{"formula": "low-density a-InGaZnO4 model with ρ = 5.53 g·cm⁻³", "case": "O atom (bonded to 1 In, 1 Ga and 1 Zn at 1.83 to 2.16 Å), quenched sample no. 7, free of defects", "xc": "LAK on r2SCAN geometries", "remark": "such values missed their lab check; a learned potential made the glass", "oxygen-17 quadrupolar coupling C_Q [MHz]": 3.68}